DFT results

| crystal | space group | case | functional | theoretical smallest direct gap [eV] |
|---|---|---|---|---|
| Ba₂TiSnO₆ | Fm3̄m | P = 3 GPa | PBE0 | 5.467 |
| Ba₂ZrTiO₆ | Fm3̄m | +2% (001) biaxial strain | HSE03 | 3.511 |